the reaction Mo(CH2CHCH2)Cp(CO)2* → MoCp(CO)2* + CH2CHCH2* on Mo(111); optB88-vdW//rev-vdW-DF2 (remark: the same calculation in rev-vdW-DF2 missed its lab check); barrier height from the adsorbed reactant to the transition state: 0.21 eV; apparent activation barrier, referenced to the gas-phase reactant: -3.42 eV
reaction Ta(N(CH3)2)5* → Ta(CH3NCH2)(N(CH3)2)4* + H* on N-terminated ε-TaN(10-11); RPBE//rev-vdW-DF2 (remark: this method puts whole depositions too far uphill); reaction energy with each species adsorbed separately: -1.27 eV
InGaZnO4 in P2/m, complex of the Zn vacancy and a Ga-on-Zn antisite defect (V_Zn–Ga_Zn), Ga and Zn ordered in rows, charge 0, spin 1/2, about Cs symmetry, nucleus: In with 6 O at 2.12 to 2.22 Å, 2.22 Å from the atom with the most spin; DFT-HSE06 (remark: this charge is never the stable one; the isotropic part lacks core polarization); smallest-magnitude principal component of the indium-115 hyperfine interaction: -144 MHz; principal ¹¹⁵In hyperfine coupling constant of intermediate magnitude: -144 MHz; largest-magnitude principal value of the ¹¹⁵In hyperfine tensor: -145 MHz
OH/Co(0001); r2SCAN+rVV10//rev-vdW-DF2 (remark: the same calculation in rev-vdW-DF2 missed its lab check); formation energy w.r.t. H2O(g) + H2(g): -0.87 eV
corundum (Al2O3), complex of the O vacancy and a N-on-O substitution (V_O–N_O), charge +2, spin 1/2, about C1 symmetry, nucleus: Al with 4 O at 1.75 to 1.96 Å and 1 N at 1.86 Å, 1.86 Å from the atom with the most spin; PBEsol on HSE06 geometries (remark: the sign means little, as η is near 1); aluminum-27 nuclear quadrupole coupling eQV_zz/h: 7.58 MHz
SiIOC(CH3)(CHC(CH3)(O)) adsorbed on Si-terminated CoSi2(111); RPBE//rev-vdW-DF2 (remark: the same calculation in rev-vdW-DF2 missed its lab check); ΔE_f (references: CH4(g), H2O(g), SiH4(g), HI(g), H2(g)): 5.35 eV
a-Cu50Si50, amorphized by a melt-quench cycle; LDA on PBEsol geometries (remark: a learned potential made the glass); density of states at the Fermi level: 0.28 states/(eV atom)
the gas-phase reaction ScBr3 → ScBr2 + Br; a collision-limit estimate on PBE0-D3(BJ) (remark: not checked against measurements); log10 of the upper limit to the high-pressure-limit rate constant (s⁻¹) at 200 °C: -29.6; log10 of the upper limit to the high-pressure-limit rate constant (s⁻¹) at 300 °C: -21.4; log10 of the upper limit to the high-pressure-limit rate constant (s⁻¹) at 400 °C: -15.7
the reaction CH3CH2CH2* → CH3CHCH2* + H* on Si-terminated C49-TiSi2(021) (axes a < c < b); RPBE//rev-vdW-DF2; barrier height from the adsorbed reactant to the transition state: 1.77 eV
polar orthorhombic (Pca21) ZrO2 with Ga on 12.5% of the cation sites and compensating vacancies on 3.12% of the O sites, (111) film at +2% biaxial strain, one quasi-random Zr28Ga4O62 cell; DFT-r2SCAN (remark: not checked against measurements; the polar phase is strongly distorted); mean static dielectric constant at fixed strain: 29.6; low-frequency dielectric constant along the growth direction at constant strain: 28.5; average high-frequency dielectric constant ε_∞: 4.82; κ along the long axis a (static, fixed strain): 20.4; ε_22^S (static): 31.7; static dielectric constant parallel to the polarization axis c at constant strain: 36.7
bare Cu(111) versus amorphous SiO2 with 4.1 OH per nm², initial uptake of (cyclopentadienyl)tris(dimethylamido)hafnium after the inhibitor 1-hexyne (100 Pa; a full layer wherever it stays), precursor at 10 Pa; transition-state theory on r2SCAN+rVV10 (no better than guessing on published processes) (remark: this method missed its lab check on sticking probabilities; first steps on ideal surfaces, not a film's selectivity; one patch of a glass that a learned potential made; the slab has a lower form; this approach missed its lab check on selectivity; uptake on Cu(111) is rough); log10 of the uptake rate ratio of Cu(111) to SiO2 at 250 °C: -47.7; log10 of the uptake rate ratio of Cu(111) to SiO2 at 350 °C: -41.0
the reaction HCHO* → CH2* + O* on Si-terminated TaSi2(10-12); RPBE//rev-vdW-DF2 (remark: the surface itself rearranges); barrier height from the adsorbed reactant to the transition state: 0.80 eV; apparent activation barrier, referenced to the gas-phase reactant: -0.33 eV